First-principles data

Compound	Symmetry	Functional	Bulk modulus B0 [GPa]
tetragonal calcium vanadium manganese phosphide (CaVMnP2)	I-4m2, tetragonal	PBEsol	77
Sr2TaNbF14	Pm	PBEsol	54
Hf2SiS6	P-31m	rev-vdW-DF2	38
cubic rubidium gold chloride (Rb2AuCl)	Fm-3m, cubic	HSEsol	16
cubic Zr-Cu-In compound ZrCuIn	F-43m, cubic	HSEsol	115
orthorhombic yttrium nickel silicide (Y2NiSi)	Amm2, orthorhombic	PBEsol	82
monoclinic ordered Ba0.5Sr0.5ScTe3	Cm, monoclinic	r²SCAN	27
orthorhombic MgB2C2	Pnnm, orthorhombic	PBEsol	142
monoclinic Sb2TlO4F	C2/m, monoclinic	PBEsol	66
monoclinic ordered GaBr0.25Cl0.75	Cm, monoclinic	rVV10	18
orthorhombic La2Pt2O3N	Fmmm, orthorhombic	PBEsol	161
TiNbGe2As2	P4mm	HSE06	143
Cu2CdSiO4	C2/m	PBEsol	147
monoclinic Fr3Cs3H2F4	C2/m, monoclinic	PET-MAD-S 1.6 (machine-learned potential)	18
cubic lithium vanadium selenide (Li3VSe4)	P-43m, cubic	PBEsol	10
orthorhombic La2SeSCl2	Pmn2_1, orthorhombic	SevenNet-l3i5 (machine-learned potential)	57